{"formula": "LaLuO3 perovskite", "case": "film with -2% biaxial strain in the (111) plane, P21/c symmetry, pseudocubic frame with a ≤ b ≤ c, single-domain state at constant strain and 0 K", "xc": "LDA", "remark": "not checked against measurements", "smallest eigenvalue of the static dielectric tensor": 24.0, "middle eigenvalue of ε_static": 26.8, "static dielectric constant κ along the highest-permittivity principal axis": 31.2}
{"formula": "perovskite (BaTiO3)_8 containing 4 Ba-site Sr and 4 Ti-site Hf", "case": "single quasirandom supercell, lattice fixed at its zero-stress parameters, P1 symmetry, a ≤ b ≤ c in pseudocubic notation, single-domain state at 0 K", "xc": "LDA", "remark": "the same calculation in r2SCAN+rVV10 missed its lab check; the cell is polar, so this may be a frozen ferroelectric's response", "smallest eigenvalue of the static dielectric tensor": 47.1, "middle eigenvalue of ε_static": 58.6, "static dielectric constant κ along the highest-permittivity principal axis": 65.1}
{"formula": "perovskite (SrZrO3)_8 containing 1 Zr-site Mg and 2 Sr-site La", "case": "lowest-energy configuration found, zero stress, space group P1, pseudocubic axes a ≤ b ≤ c, single-domain response at 0 K and constant strain", "xc": "LDA", "remark": "the same calculation in r2SCAN+rVV10 missed its lab check; the cell is polar, so this may be a frozen ferroelectric's response", "smallest eigenvalue of the static dielectric tensor": 28.7, "middle eigenvalue of ε_static": 29.2, "static dielectric constant κ along the highest-permittivity principal axis": 33.6}
{"formula": "SrZrO3 perovskite with 2 Ga on Zr sites and 1 oxygen vacancy per 8 f.u.", "case": "lowest-energy configuration found, zero stress, Amm2, pseudocubic axes a ≤ b ≤ c, single domain at 0 K, clamped strain", "xc": "r2SCAN+rVV10 with PBEsol's Born charges and ε∞", "remark": "this method missed its lab check; the cell is polar, so this may be a frozen ferroelectric's response", "smallest eigenvalue of the static dielectric tensor": 23.7, "middle eigenvalue of ε_static": 33.7, "static dielectric constant κ along the highest-permittivity principal axis": 37.6}
{"formula": "TiO2 (rutile, 12 f.u.) with B-for-Ti substitution (×3) and interstitial B (×1)", "case": "most stable of the configurations considered, sp. gr. P1, a ≤ b (ideal rutile axes), single domain at 0 K, cell fixed at its stress-free shape and volume", "xc": "LDA", "remark": "the same calculation in r2SCAN+rVV10 missed its lab check; the rutile cell is partly reconstructed; the rutile cell can't hold a distortion that may lower it; the cell is polar, so this may be a frozen ferroelectric's response; undoped rutile TiO2 comes out much too soft", "smallest eigenvalue of the static dielectric tensor": 34.8, "middle eigenvalue of ε_static": 36.4, "static dielectric constant κ along the highest-permittivity principal axis": 61.2}
{"formula": "perovskite (SrTiO3)_8 containing 2 Sr-site Nd and 2 Ti-site Al", "case": "one SQS cell, no residual stress, Cm, pseudocubic axes a ≤ b ≤ c, single domain, 0 K, strain held fixed", "xc": "r2SCAN+rVV10 with PBEsol's Born charges and ε∞", "remark": "this method missed its lab check; a very soft mode makes the permittivity uncertain along one axis; functionals disagree on whether it's polar; the cell is polar, so this may be a frozen ferroelectric's response; omits the quantum motion that keeps real SrTiO3 non-polar", "smallest eigenvalue of the static dielectric tensor": 89.4, "middle eigenvalue of ε_static": 138, "static dielectric constant κ along the highest-permittivity principal axis": 325}
{"formula": "perovskite BaZrO3 doped with Bi and K on the Ba site (1 and 1 per 8 formula units, respectively)", "case": "lowest-energy configuration found, zero stress, space group Pm, pseudocubic axes a ≤ b ≤ c, single-domain response at 0 K and constant strain", "xc": "LDA", "remark": "the same calculation in r2SCAN+rVV10 missed its lab check; the cell is polar, so this may be a frozen ferroelectric's response", "smallest eigenvalue of the static dielectric tensor": 35.0, "middle eigenvalue of ε_static": 41.8, "static dielectric constant κ along the highest-permittivity principal axis": 48.0}